Computed values

Compound	Case	Method	Remark	Energy of the transition state less that on the clean surface, both relative to the gas [eV]
ALD surface step IrCl(CO)$_{3}$* + Si* → Ir(CO)$_{3}$* + SiCl* on Ir(111) with 7.8 nm⁻² of preadsorbed Si	supercell area of 1.03 nm²	RPBE//rev-vdW-DF2	the barrier may be far too high, as the path may not begin at the reactant's lowest pose; only an estimate, as no saddle converged	1.91
elementary step Rh(acac)3* → Rh(acac)2* + acac* on Rh(111) with 3.2 C$_{2}$H$_{5}$ nm⁻² preadsorbed	1.57 nm² cell, acac: acetylacetonate	RPBE//rev-vdW-DF2	DFT didn't follow the whole path; the clean surface's value is doubtful	2.75
the reaction O2* → 2 O* on Ru(10-15) precovered with 0.6 cymene per nm²	1.69 nm² cell, cymene: p-cymene	RPBE//rev-vdW-DF2	the search may have missed a lower arrangement of the layer; the clean surface's value is doubtful; the clean surface's cell may differ in width	0.16
reaction MoHCp(CO)3* → MoH(CO)3* + (Cp)* on Mo(110) precovered with 11.4 O per nm²	supercell area of 1.75 nm²	RPBE//rev-vdW-DF2	the layer has a lower arrangement that the search missed; the barrier may be far too high, as the path may not begin at the reactant's lowest pose; the layer rearranges into a higher form than its reference, and a lower one may exist; DFT didn't follow the whole path; the clean surface's value is doubtful	4.46